Calculated properties

formula  symmetry  system  method  remark  result
tetragonal cadmium beryllium telluride (CdBe3Te4)  I-42m, #121  -  WC  doubtful: it includes the strain energy of another functional's geometry  E_form -0.34 eV atom⁻¹
orthorhombic barium silver oxide (Ba2AgO3)  Immm, #71  Na(Ag) defect, site fraction 1/5  mBEEF  doubtful: it includes the strain energy of another functional's geometry  substitutional energy -1.57 eV
cubic radium strontium platinum oxide (Ra2SrPtO6)  Fm-3m, #225  (110) slab, 6.1 Å thick  HSE06  doubtful: it includes the strain energy of another functional's geometry  surface energy 0.69 J/m2
hexagonal uranium cobalt silicide (U2Co3Si)  P63/mmc, #194  -  LDA  -  net spin moment 0.00 Bohr magnetons per atom